Simulation summary

Compound  Symmetry  System  measured  Theory  Electron work function [eV]
B1 Cr2(101) slab  I4/mcm  9.8 Å film  B1 Cr2 (phase not stated): work function 2.58 eV (298 K)  MVS  4.25